compound & space group & system & functional & remark & isotropic ¹³⁹La hyperfine coupling a [MHz] & axial ¹³⁹La hyperfine coupling b (A∥ = a + 2b) [MHz] \\
\hline
hexagonal La$_2$O$_3$ & P-3m1 & (Al$_\text{La}$–H$_\text{i}$) defect complex, charge 0, spin 1/2, about C1 symmetry, nucleus: La with 7 O at 2.33 to 2.76 Å, 6.75 Å from the atom with the most spin & r²SCAN on HSE06 geometries & this charge is never the stable one; the cell is far too small for this state; the isotropic part lacks core polarization & 19.7 & -0.39 \\
ordered Hf$_{0.5}$Zr$_{0.5}$O$_2$ & Pc & (La$_\text{Zr}$–Ta$_\text{Hf}$) defect complex, polar orthorhombic phase, Hf and Zr in alternate (001) planes, charge -1, spin 1/2, about C1 symmetry, nucleus: La with 8 O at 2.25 to 2.93 Å, part of the defect, 3.74 Å from the atom with the most spin & DD-PBE0 on HSE06 geometries & hardly checked against measurements for such a metal; the isotropic part lacks core polarization & -0.32 & 0.44 \\
zircon-type HfSiO$_4$ & - & (Al$_\text{Si}$–La$_\text{Hf}$) defect complex, charge -1, spin 1/2, about C1 symmetry, nucleus: La with 8 O at 2.30 to 2.48 Å, part of the defect, 4.8 Å from the atom with the most spin & PBEsol on HSE06 geometries & the isotropic part lacks core polarization & 26.6 & 23.9 \\
zircon-type ZrSiO$_4$ & - & (La$_\text{Zr}$–V$_\text{O}$) defect complex, charge -2, spin 1/2, about Cs symmetry, nucleus: La with 7 O at 2.33 to 2.60 Å, part of the defect, 3.49 Å from the atom with the most spin & r²SCAN on HSE06 geometries & hardly checked against measurements for such a metal; the isotropic part lacks core polarization & -12.8 & -7.00 \\